compound & symmetry & system & theory & remark & result \\
\hline
gas-phase reaction Ga(OtBu)3 + H2S → Ga(OtBu)2(SH) + tBuOH & - & - & r2SCAN-D4//PBE0-D3(BJ) & not checked against measurements & molar enthalpy of reaction, Δ_rH_m, at 298 K -25.9 kJ mol⁻¹ \\
the aqueous equilibrium [Ce(H2O)8]³⁺ + HO2⁻ ⇌ [Ce(HO2)(H2O)6]²⁺ + 2 H2O & - & ligand, in any protonation state: peroxide & ωB97M-V/C-PCM//B3LYP-D4 with no outer waters & the same calculation in ωB97M-V/SMD missed its lab check & common logarithm of the equilibrium binding constant at 25 °C 22.5 \\
tetragonal (P42/nmc) Hf0.5Zr0.5O2 co-doped with Al on 12.5% and Si on 6.25% of the cation sites, with compensating vacancies on 3.12% of the O sites & - & stress-free, one quasi-random Hf13Zr13Al4Si2O62 cell & r2SCAN+rVV10 & this method missed its lab check; the polar phase is strongly distorted; the tetragonal cell is distorted, and is tetragonal only on average & ΔE relative to the polar Pca2_1 phase -105.9 meV per formula unit \\
hydrolytic Si–N scission by the acid H3O⁺(aq) in a Si(OH)3-NH2 cluster representing silicon nitride & - & 2 further explicit waters, etchant at 1 mol/L, an alternative to the lowest path found, associative path & ωB97M-V/SMD//B3LYP-D4 & this method missed its lab check; ωB97M-V's Si-N barriers are far below those from measured etch rates & free energy of activation ΔG_act (25 °C, max. rise from reactants or any prior minimum) 37.4 kJ mol⁻¹ \\
baddeleyite-type hafnium(IV) oxide & - & Ti(i) center, net spin 1 μB at charge +1 and 0 μB at charge 0 & DD-r2SCAN & the spin is unsure & (1+/0) charge transition level above the VBM 5.58 eV; (1+/0) charge transition level below the CBM 1.00 eV \\
GaAl7N8 & Cm & Mo(i) center, an ordered alloy & r²SCAN & the spin is unsure; a lower state may be missing & number of unpaired electrons in the +3 charge state 3; number of unpaired electrons in the +2 charge state 2; number of unpaired electrons in the +1 charge state 1; number of unpaired electrons in the 0 charge state 0.0; number of unpaired electrons in the -1 charge state 1; number of unpaired electrons in the -2 charge state 0.0 \\
argutite (germanium(IV) oxide) & - & V(Ge) center, charge -3, spin 1/2, about C1 symmetry, nucleus: O with 2 Ge at 1.91 to 1.92 Å, with the most spin & r2SCAN on HSE06 geometries & in a test radical the isotropic part was over 25% off the all-electron value & ¹⁷O Fermi contact term -92.3 MHz; ¹⁷O anisotropic hfi parameter (A∥ − a)/2 -117 MHz \\
YCoIn5 & P4/mmm & r2SCAN structure & HSE06 & - & ⟨vF⟩ 8.75 ×10⁵ m/s \\
In_i in CDO (SiCOH), CH3/Si = 2/3 & - & charge +2, Fermi level at mid-gap, mean over cells' lowest sites & DD-PBE0 on r2SCAN geometries & not checked against measurements; the glass is a bond-switching model & solution energy relative to a free In atom 1.31 eV \\
gaseous MnMe(CO)2⁺ & - & cation of: dicarbonyl(methyl)manganese & ωB97M-V//ωB97X-D3(BJ) & - & spin multiplicity of the ground state 6 \\
aqueous-phase silicon–nitrogen bond scission by two HF in silicon nitride modeled as the SiF3-NHSiH3 cluster & - & 3 further explicit waters, etchant at 1 mol/L, its parts already together, associative path & r2SCAN-D4/SMD//B3LYP-D4 & this method missed its lab check & ΔG of the product complex vs. separated reactants (25 °C) -74.1 kJ mol⁻¹ \\
neutral Zn atom interacting with a neutral Br atom in vacuum & - & lowest electronic state found, head-on collision, by centre-of-mass energy & scalar-relativistic ωB97M-V & not checked against measurements & closest-approach distance at 1000 eV 0.588 Å; closest-approach distance at 3000 eV 0.4092 Å \\
Σ73 (11 5 0)[001] symmetric tilt grain boundary in bcc W & - & - & PBEsol & not checked against measurements & separation work 5.24 J/m2 \\
bond scission of adsorbed CNC(CH3)NCHO that gives CNC(CH3)NCO* and H* on iridium (111) & - & - & RPBE//rev-vdW-DF2 & not checked against measurements & ΔrE for separately adsorbed species -0.27 eV \\
neutral Li atom interacting with a neutral Ga atom in vacuum & - & lowest electronic state found, relative to the separate atoms & scalar-relativistic LDA & not checked against measurements & energy relative to the separated atoms at R = 2.2 Å -0.799 eV \\
bulk GaAs (F-43m) in which Cd substitutes for 6.25% of the Ga (N_Cd = 1.4×10²¹ cm⁻³) & - & periodic array of neutral dopants, at the undoped r2SCAN lattice, no spin-orbit coupling & TASK on r2SCAN geometries & not checked against measurements & Ec(L) − E_CBM in the undoped host 0.340 eV; dopant-induced change in the L-valley offset from the conduction band edge -0.006 eV \\
rutile vanadium(IV) oxide & P42/mnm & - & optB88-vdW//rev-vdW-DF2 & has imaginary modes; open d shells are described poorly without a U; only collinear orders in a small cell were searched & net magnetic moment per f.u. 1 μB; maximum on-site magnetic moment 1.00 μB \\
one Ta atom on free-standing monolayer 1H-WSe2 with a vacancy of one W and three of its Se neighbours (cut from the upper face) & - & where it lands from below & r2SCAN+rVV10 & this method missed its lab check & Δz from the sheet mid-plane (positive upward) -0.19 Å \\
HBr-dosed m-ZrO2(-111), initially clean, at an uptake of 3.0 HBr nm⁻² & - & 1.33 nm² cell & r2SCAN+rVV10 & a rebuilt layer, which a real surface needn't reach; from a provisional projection & ⟨ICOHP⟩ of intact O–Zr back bonds, before modification, surface O sites taking up 1 added H -6.47 eV; mean ICOHP of the intact O–Zr back bonds after modification, for surface O bonded to 1 added H -4.02 eV \\
the reaction cyclo[CCH(O)CHCHCHCH2]* + O* → cyclo[CCH(O)CHCHCHCH]* + OH* on Rh(211) & - & - & rev-vdW-DF2 & not checked against measurements & ΔrE for separately adsorbed species -0.41 eV \\
Pt (platinum) & Fm-3m & Fe(Pt) center & RPBE & - & solute local moment 3.3 μB; ΔM_tot (defective minus pristine cell) 7.3 μB \\
gaseous InH2Br & - & name: bromodihydridoindium & ωB97M-V//ωB97X-D3(BJ) & - & cation energy change on optimisation from the neutral molecule's geometry -0.39 eV; change in anion energy upon geometry optimization from the neutral structure -0.63 eV \\
amorphous SiO2 film surface with an areal OH density of 4.1/nm² & - & reaction [C2H3O2]* + Ru(EtCp)2 → EtCp* + [C2H3O2]Ru(EtCp) (Ru(EtCp)2 = bis(ethylcyclopentadienyl)ruthenium) at a full inhibitor layer of acetic acid (bound by AcOH + OH* → C2H3O2* + H2O; 3.4 per nm²), 1.45 nm² cell & optB88-vdW//r2SCAN+rVV10 & not checked against measurements; from a constrained structure, not a true saddle; one patch of a glass that a learned potential made; the slab has a lower form & TS energy relative to separated reactants 1.75 eV; activation barrier relative to the adsorbed state 2.89 eV \\
hexafluoroacetylacetone (enol) adsorbed on amorphous Al2O3 with 7.2 OH per nm² & - & coverage 0.90 per nm², intact & r2SCAN+rVV10 & one small patch, and a learned potential made the glass; the surface is metastable, as it has a lower form & adsorbate charge state from Bader charge analysis (net charge, electron gain negative) -0.14 e; vacuum level shift ΔE_vac due to adsorption 0.03 eV \\